- K4CdAsP in R3m, fixed K4ZnAsP cell: PBEsol average electron effective mass 0.26 m_e
- C10H12N2 in P2_1/c: HSE06+D3(BJ) average electron effective mass 1.36 m_e
- PbSi4O9 in C2: SG4 (remark: doubtful) average electron effective mass 1.43 m_e
- K2CaBr4 in I4/mmm, fixed Rb2CaBr4 cell: LAK average electron effective mass 0.42 m_e
- Mg3Cd3S4Se2 in P3m1, under biaxial strain of +1.5% in the (0001) plane: GAM average electron effective mass 0.20 m_e
- Ga2AlB2N5 in Imm2: r2SCAN average electron effective mass 0.44 m_e
- C26H16O2 in P2_1/c, under biaxial strain of +1% in the (010) plane: HSE06+D3(BJ) (remark: doubtful: the cell isn't fully relaxed) average electron effective mass 1.47 m_e
- ordered Ga0.875Al0.125Te0.25Se0.75 in P3m1, uniaxial strain ∥ [1-100]: -1%: GLLB-SC average electron effective mass 0.44 m_e
- C15H10O2 in P-1: rVV10 (remark: doubtful) average electron effective mass 1.74 m_e
- LiAlSiGeO6 in P2, +1% (010) biaxial strain, out-of-plane dimension fixed: HSE06 average electron effective mass 0.51 m_e
- Lu3IrO6 in R-3, fixed Sc3IrO6 cell: PBEsol average electron effective mass 2.59 m_e
- Ta4Rh5P5 in I-4, under 4 GPa pressure: r2SCAN average electron effective mass 0.52 m_e